DFT results

Within a mean-field microkinetic model on r2SCAN+rVV10//rev-vdW-DF2 (worse than guessing on published processes), ABC-type thermal Rh ALD on Rh(111) (A = Rh(hfac)(CO)₂, B = HI, C = H₂) (doses: 10 Pa for 2 s then 100 Pa for 10 s then 100 Pa for 10 s, with 5 s purges, hfac: hexafluoroacetylacetonate) (remark: this model missed its lab check; the model has no sink for the precursor's carbon, so any that stays limits growth; the slab's lower magnetic state isn't used; no growth of Rh, with solid C favoured; that may be false, as this functional puts deposition too far uphill) is found to have a net Rh atom uptake per ALD cycle at 100 °C of 0.00 atoms/nm².